When CaCo2P2 in I4/mmm is calculated with DFT-r2SCAN, the E_form is -0.86 eV atom⁻¹.
When rhombohedral zinc hexafluorozirconate in R-3, No. 148 is calculated with DFT-r2SCAN, the E_form is -3.50 eV atom⁻¹.
We ran r2SCAN+rVV10 on cubic palladium diselenide and found that its E_form is -0.30 eV atom⁻¹.
We ran DFT-r2SCAN on orthorhombic Ca-Ni-In compound CaNiIn4 in Pmma, No. 51 and found that its E_form is -0.34 eV atom⁻¹.
We ran HSEsol on Al15C8SbS8 in C2 and found that its E_form is -0.54 eV atom⁻¹.
We ran DFT-r2SCAN on Pb8Te in R-3m and found that its E_form is 0.03 eV atom⁻¹.
We ran DFT-r2SCAN on tetragonal Rh-Pt compound Rh5Pt4 in I4/mmm, No. 139 and found that its E_form is -0.02 eV atom⁻¹.
We ran r2SCAN+rVV10 on monoclinic Sc3Te2Se2 in C2/m, No. 12 and found that its E_form is -1.70 eV atom⁻¹.
When tetragonal Hg-Tl compound HgTl2 in I4/mmm, No. 139 is calculated with r2SCAN+rVV10, the E_form is 0.00 eV atom⁻¹.
We ran r2SCAN+U+rVV10 on Pb2Bi2NiTi3O12 in P1 and found that its E_form is -2.24 eV atom⁻¹.
When hexagonal Ta3GaC2 (tantalum gallium carbide) in P63/mmc, No. 194 is calculated with DFT-r2SCAN, the E_form is -0.64 eV atom⁻¹.
When orthorhombic Y5Ge4 (yttrium germanide) in Pnma, No. 62 is calculated with DFT-PBEsol, the E_form is -0.95 eV atom⁻¹.